First-principles data

1. triclinic C10H12N2OS2 [P-1]: r²SCAN+rVV10 shifted to the HSE06 gap RI at 589 nm (vibration direction 42° from a) 1.60, refractive index at 589 nm nearly normal to the ab plane 1.97, n (λ = 589 nm, E at 41° to b) 2.63
2. tetragonal Bi2CaF8 [I4/mmm]: r²SCAN shifted to the HSE06 gap n_⊥c (λ = 589 nm) 1.70, index of refraction along c at a wavelength of 589 nm 1.67